{"formula": "VW8", "sg": "I4/mmm", "xc": "r2SCAN", "partial DOS of V 3d states at EF per eV and V atom": 0.48, "partial DOS of W 5d states at EF per eV and W atom": 0.26}
{"formula": "Cs3NaPt2(CN)8·3H2O", "sg": "C2/c", "xc": "r2SCAN+rVV10", "average net Bader charge per H atom [e]": 0.60}
{"formula": "Ba3SrGa2", "sg": "Pmc2_1", "xc": "r2SCAN", "enthalpy of formation [eV per atom]": -0.30}
{"formula": "YTaSn", "sg": "P4/nmm", "xc": "r2SCAN", "average imaginary part of the interband relative permittivity (800–2500 nm)": 18}